With AM05, we obtain for Pb9Te2Se [C2/m] (remark: doubtful: it includes the strain energy of another functional's geometry) a ΔHf of -0.04 eV atom⁻¹.